{"formula": "amorphous WO3 with 4.1 OH/nm² (model of the native oxide on W)", "case": "H2 adsorbed, 1.46 nm² of surface per supercell", "xc": "ωB97M-V//r2SCAN+rVV10", "remark": "not checked against measurements; one patch of a glass that a learned potential made", "molecular adsorption energy (negative if bound) [eV]": -0.10}